Simulation summary

According to DD-RSH-CAM, a Pb-for-As substitution in α-As₂Se₃ (4e Wyckoff site, 3 Se neighbours, mean distance 2.43 Å) has a shortest Pb–Se separation, defect charge +1 of 2.80 Å, a displacement of Pb from the lattice site in charge state +1 of 0.70 Å, a shortest Pb–Se separation, defect charge -1 of 2.76 Å and a displacement of Pb from the lattice site in charge state -1 of 0.41 Å.